{"formula": "Cd5ZnSeS3Te2", "sg": "Cm", "case": "-1% biaxial strain in the (010) plane", "xc": "HSE06 hybrid DFT", "calculated energy gap [eV]": 1.46}